Simulation summary

| compound | symmetry | case | theory | remark | result |
|---|---|---|---|---|---|
| ordered Mo0.75W0.25O3 | Cm, No. 8 | at 4 GPa | r2SCAN | - | longest Mo bond length in the first coordination shell 1.785 Å; dilatation ΔV/V -2.847 % |
| MoPt2 | Immm, No. 71 | under uniaxial strain of -0.5% in the [100] direction | r2SCAN | - | longest Mo bond length in the first coordination shell 2.796 Å; avg. transverse strain ε_T 0.139 % |
| TaWMo4 | Cmmm, No. 65 | (010) in-plane biaxial strain of -3% | r2SCAN | - | longest Mo bond length in the first coordination shell 2.732 Å; (010) out-of-plane strain 2.251 % |
| β-zinc molybdenum oxide | - | (100) in-plane biaxial strain of -3% | HSE06 | - | longest Mo bond length in the first coordination shell 1.861 Å; (100) out-of-plane strain 2.675 % |
| molybdenum diphosphide | Cmc2_1, No. 36 | (100) in-plane biaxial strain of -2% | r2SCAN | - | longest Mo bond length in the first coordination shell 2.485 Å; (100) out-of-plane strain 1.368 % |
| ZrMo2O8 | Pmn21 | +2% uniaxial strain along [001] | r2SCAN | - | longest Mo bond length in the first coordination shell 1.810 Å; avg. transverse strain ε_T -0.574 % |
| WMo2 | P-1, No. 2 | (010) in-plane biaxial strain of +3% | r2SCAN | - | longest Mo bond length in the first coordination shell 2.823 Å; (010) out-of-plane strain -2.417 % |
| Mn3Mo | Immm, No. 71 | - | PBEsol | - | longest Mo bond length in the first coordination shell 3.055 Å |
| MoSTe | Cm | +1.5% uniaxial strain along [010] | r2SCAN+D3(BJ) | - | longest Mo bond length in the first coordination shell 2.727 Å; avg. transverse strain ε_T -0.341 % |
| wolframite-type NiMoO4 | P2/c | -2% biaxial strain in the (001) plane | HSE06 | not the ground state | longest Mo bond length in the first coordination shell 2.124 Å; (001) out-of-plane strain 1.548 % |
| WMo3Te8 | Imm2 | +1.5% biaxial strain in the (010) plane | r2SCAN+rVV10 | - | longest Mo bond length in the first coordination shell 2.734 Å; (010) out-of-plane strain -0.691 % |
| TaMo5 | Cmmm, No. 65 | at 5 GPa | r2SCAN | - | longest Mo bond length in the first coordination shell 2.745 Å; dilatation ΔV/V -1.819 % |